Computed values

4H-SiC in P63mc, F on C's site next to Sc on Si's site, 4H polytype, charge -1, C1 symmetry / PBEsol at r2SCAN's lattice / F–Si bond length at the defect 1.640 Å